Crystal & Space group & Case & Functional & Remark & Energy of formation [eV] \\
\hline
Sc6Cu2O & P21/c & neutral point defect H(i), pure-element reservoirs, 36-atom supercell & MACE-MPA-0 (machine-learned potential) & doubtful & -0.9 \\
BaCu2GeS4 & P3121 & neutral point defect V(Cu), pure-element reservoirs, 24-atom supercell & rev-vdW-DF2 & doubtful: it includes the strain energy of another functional's geometry & 0.9 \\
VMo3Ga2C2 & P3m1 & neutral point defect C(Ga) (next to 6 Ga and 6 Mo), pure-element reservoirs, 32-atom supercell & r²SCAN+D3(BJ)+SOC & - & 3.5 \\
CsAcS2 & R3m & neutral S vacancy (site 2 of 2), 28-atom cell, from the pure elements & r²SCAN+rVV10 & - & 5.3 \\